With mBEEF, we obtain for substitutional Ag on the Ta site in trirutile Ta₂VO₆ (1-in-8 replacement) (remark: not the ground state) a total spin moment ms of the cell of 8 μ_B and a largest on-site spin moment of 1.953 μ_B. Calculations on substitutional Ni on the Si site in FeSi-type CoSi (1-in-16 replacement) with DFT (r2SCAN) (remark: doubtful: the moment doesn't fit the electron count, so bands are partly filled on this k-mesh) yield a total spin moment ms of the cell of 5.556 μ_B and a largest on-site spin moment of 0.743 μ_B. With hybrid DFT (HSE06), we obtain for substitutional W on the Cu site in CuMoO₄-III (#2) (1-in-4 replacement) (remark: not the ground state) a total spin moment ms of the cell of 1 μ_B and a largest on-site spin moment of 0.449 μ_B. Calculations on V substituting for Mo in CaMo2O4 (Imma) (1 in 8) with LDA+U (remark: doubtful: the moment doesn't fit the electron count, so bands are partly filled on this k-mesh) yield a total spin moment ms of the cell of 0.638 μ_B and a largest on-site spin moment of 1.822 μ_B. With DFT (r2SCAN), we obtain for Mo substituting for Cd in wurtzite CdSe (P63mc) (1 in 18) (remark: doubtful) a total spin moment ms of the cell of 0.250 μ_B and a largest on-site spin moment of 0.199 μ_B. With B1WC, we obtain for an Ir substitutional in diamond cubic Si (1-in-54 replacement) (remark: doubtful) a total spin moment ms of the cell of 1 μ_B. With BEEF-vdW, we obtain for Cd substituting for Zr in ZrSiO4 (I41/amd) (1 in 6) (remark: doubtful: the moment doesn't fit the electron count, so bands are partly filled on this k-mesh) a total spin moment ms of the cell of 1.797 μ_B and a largest on-site spin moment of 0.139 μ_B. With r2SCAN+D4, we obtain for substitutional Se on the Br site in Cs₄Cl₃Br (#221) (1-in-4 replacement) a total spin moment ms of the cell of 1 μ_B and a largest on-site spin moment of 0.835 μ_B. Calculations on W substituting for Cu in 2H-YCuO2 (P63/mmc) (1 in 8) with HLE17 yield a total spin moment ms of the cell of 1.017 μ_B and a largest on-site spin moment of 0.874 μ_B. Calculations on substitutional B on the Si site in monoclinic La₂SiO₅ (1-in-4 replacement) with Hartree-Fock yield a total spin moment ms of the cell of 1 μ_B and a largest on-site spin moment of 0.728 μ_B. Calculations on Ge substituting for N (6-fold site) in BaHfN2 (P4/nmm) (1 in 16) with PBEsol+SOC (remark: doubtful: the moment doesn't fit the electron count, so bands are partly filled on this k-mesh) yield a total spin moment ms of the cell of 0.758 μ_B, a largest on-site spin moment of 0.187 μ_B and a maximum absolute site-resolved orbital moment m_orb of 0.017 μ_B. Calculations on substitutional Sn on the Al site (site 3 of 3) in GaAlAs₂ (#156) (1-in-9 replacement) with DFT-PBEsol (remark: doubtful) yield a total spin moment ms of the cell of 0.362 μ_B and a largest on-site spin moment of 0.056 μ_B. With DFT (r2SCAN), we obtain for Pd substituting for Nb in Sr2AlNbO6 (Fm-3m) (1 in 4) (remark: doubtful) a total spin moment ms of the cell of 0.995 μ_B. Calculations on P substituting for Te in CsAlTe2 (C2/c) (1 in 24) with DFT (r2SCAN) yield a total spin moment ms of the cell of 1 μ_B and a largest on-site spin moment of 0.416 μ_B. Calculations on substitutional S on the O site (4-fold site) in La₂Ni₂O₅ (#15) (1-in-20 replacement) with DFT (r2SCAN) yield a total spin moment ms of the cell of 8 μ_B and a largest on-site spin moment of 1.593 μ_B. With DFT (r2SCAN), we obtain for a neutral Cd-on-Te antisite (site 3 of 3) in CdHgSTe (P3m1) (36-atom cell) a total spin moment ms of the cell of 0.000 μ_B and a largest on-site spin moment of 0.000 μ_B.